Simulation summary

Be2Si2As3P (space group C2), at 600 K / r2SCAN / phonon frequency at 50% of cumulative κ_lat (grain size 100 nm) 101 cm⁻¹ / phonon frequency at 90% of cumulative κ_lat (grain size 100 nm) 170 cm⁻¹
SrCa4O5 (space group C2/m), at 600 K / r2SCAN / phonon frequency at 50% of cumulative κ_lat (grain size 100 nm) 105 cm⁻¹ / phonon frequency at 90% of cumulative κ_lat (grain size 100 nm) 299 cm⁻¹